| crystal | symmetry | theory | shear modulus [GPa] | E-modulus [GPa] |
|---|---|---|---|---|
| IrFeNa₂O₆ | P2₁/c | r2SCAN+U | 55 | 139 |
| CrSrSb | P4/nmm | r2SCAN+rVV10 | 30 | 75 |
| MoLaO₄ | P4/nmm | r2SCAN+U | 45 | 102 |
| FeTm₄SbO₁₀ | Pm | r2SCAN+U | 92 | 234 |
| PdH | F4̄3m | r2SCAN+rVV10 | 26 | 75 |
| NiWB | Pnma | r²SCAN | 176.8 | 451 |
| L12 Mn₃Sb | - | r²SCAN | 43 | 107 |
| Mo2NF3 | Amm2 | r2SCAN+U | 33 | 92 |